Simulation summary

compound & space group & case & method & remark & result & measured \\
\hline
orthorhombic cesium thallium nickel telluride Cs$_3$TlNi$_2$Te$_4$ & Cmcm & (110) face & HSE06, as a correction to r2SCAN & the crystal distorts in a learned potential & ionisation energy by HSE06 3.48 eV; electron affinity by HSE06 1.92 eV & - \\
monoclinic silver cadmium gallium telluride AgCdGaTe$_3$ & Cm & (010) face & HSE06, as a correction to r2SCAN+rVV10 & - & ionisation energy by HSE06 5.09 eV; electron affinity by HSE06 at the most stable face 4.25 eV & - \\
tetragonal Cs$_2$KNa$_4$SbTe$_2$ & I4/mmm & (001) face & HSE06, as a correction to r2SCAN+rVV10 & - & ionisation energy by HSE06 2.04 eV; electron affinity by HSE06 at the most stable face 0.04 eV & - \\
tetragonal Cs$_2$NaLi$_4$SbTe$_2$ & P4/nmm & (001) face & HSE06, as a correction to r2SCAN+rVV10 & - & ionisation energy by HSE06 1.30 eV; electron affinity by HSE06 at the most stable face -0.44 eV & - \\
Cs2PrTe2I & P-3m1 & (01-12) surface, against: GaAs & HSE06, as a correction to r2SCAN & 4f levels left out & ionisation energy by HSE06 4.73 eV; electron affinity by HSE06 2.45 eV & - \\
orthorhombic cesium sodium gallium arsenide Cs$_2$NaGaAs$_2$ & Ibam & (010) face & HSE06, as a correction to r2SCAN+rVV10 & - & ionisation energy by HSE06 1.86 eV; electron affinity by HSE06 at the most stable face -0.10 eV & - \\
tetragonal MnGeO$_4$ & I4$_1$md & (100) face & HSE06, as a correction to r2SCAN+rVV10 & - & ionisation energy by HSE06 9.02 eV; electron affinity by HSE06 at the most stable face 6.52 eV & - \\
monoclinic aluminum tungsten oxide AlWO$_4$ & C2/m & (20$\bar{1}$) face, against: TiO2 & HSE06, as a correction to r2SCAN+rVV10 & - & ionisation energy by HSE06 7.80 eV; electron affinity by HSE06 5.45 eV & - \\
PbHfO4 & Cmmm & (010) surface & HSE06, as a correction to r2SCAN+rVV10 & - & ionisation energy by HSE06 8.58 eV; electron affinity by HSE06 at the most stable face 6.04 eV & - \\
orthorhombic Ba$_2$Sr$_2$Cu$_2$MgScO$_5$TeSeF & Pmma & (001) face & HSE06, as a correction to r2SCAN+rVV10 & - & ionisation energy by HSE06 2.23 eV; electron affinity by HSE06 at the most stable face -0.58 eV & - \\
ilmenite-type lithium metaarsenate & - & (0001) face, atoms: as cut, against: InP & HSE06, as a correction to r2SCAN+rVV10 & - & ionisation energy by HSE06 6.24 eV; electron affinity by HSE06 0.37 eV & - \\
monoclinic silver hafnium fluoride AgHfF$_7$ & P2$_1$ & (101) face & HSE06, as a correction to r2SCAN+rVV10 & a learned potential puts a cut that couldn't be used 0.09 J/m² lower & ionisation energy by HSE06 10.89 eV; electron affinity by HSE06 at the most stable face 8.15 eV & - \\
trigonal GaPHCl & P$\bar{3}$m1 & (0001) face & HSE06, as a correction to r2SCAN+rVV10 & - & ionisation energy by HSE06 8.24 eV; electron affinity by HSE06 at the most stable face 5.40 eV & - \\
trigonal Li$_2$HfCl$_6$ (lithium hafnium chloride) & P$\bar{3}$1m & (0001) face & HSE06, as a correction to r2SCAN+rVV10 & - & ionisation energy by HSE06 9.09 eV & - \\
tetragonal zinc tungsten oxide Zn$_3$WO$_6$ & I$\bar{4}$2m & (104) face & HSE06, as a correction to r2SCAN+rVV10 & - & ionisation energy by HSE06 8.23 eV; electron affinity by HSE06 4.66 eV & - \\
monoclinic TlCdO(OH)$_2$F & P2$_1$ & (101) face & HSE06, as a correction to r2SCAN+rVV10 & about 1.0 eV more on a face of like energy & ionisation energy by HSE06 7.02 eV; electron affinity by HSE06 at the most stable face 4.73 eV & - \\
orthorhombic tungsten rhenium oxide W$_5$Re$_2$O$_{22}$ & Cmc2$_1$ & (010) face & HSE06, as a correction to r2SCAN+U+rVV10 & the crystal distorts in a learned potential & ionisation energy by HSE06 9.02 eV; electron affinity by HSE06 at the most stable face 6.68 eV & - \\
K3Al2SbTe3 & C2 & (100) surface, atoms: as cut & HSE06, as a correction to r2SCAN+rVV10 & - & ionisation energy by HSE06 2.41 eV; electron affinity by HSE06 0.14 eV & - \\
Ti13W2O32 & C2 & (001) surface & HSE06, as a correction to r2SCAN+rVV10 & a learned potential puts a cut that couldn't be used 0.19 J/m² lower & ionisation energy by HSE06 8.11 eV; electron affinity by HSE06 at the most stable face 4.16 eV & - \\
trigonal gallium aluminum sulfide GaAlS$_3$ & P$\bar{3}$m1 & (0001) face & HSE06, as a correction to r2SCAN+rVV10 & about 2.1 eV less on a face of like energy & ionisation energy by HSE06 7.98 eV; electron affinity by HSE06 5.18 eV & - \\
Li2Cr2O7 & C2/c & (011) surface & HSE06, as a correction to r2SCAN+rVV10 & about 0.5 eV less on a face of like energy & ionisation energy by HSE06 9.24 eV; electron affinity by HSE06 at the most stable face 5.42 eV & - \\
trigonal PbCd$_7$Cl$_{12}$F$_6$ & P312 & (0001) face & HSE06, as a correction to r2SCAN+rVV10 & - & ionisation energy by HSE06 8.77 eV; electron affinity by HSE06 at the most stable face 5.77 eV & - \\
monoclinic Bi$_5$InO$_6$(NO$_3$)$_4$F$_2$ & P2 & (001) face & HSE06, as a correction to r2SCAN+rVV10 & - & ionisation energy by HSE06 8.98 eV; electron affinity by HSE06 at the most stable face 5.14 eV & - \\
orthorhombic WO$_3$ (tungsten(VI) oxide) & Pnma & (010) face & HSE06, as a correction to r2SCAN+rVV10 & - & ionisation energy by HSE06 9.75 eV; electron affinity by HSE06 at the most stable face 7.06 eV & WO3 (P21/c): electron affinity = 6.4 eV \\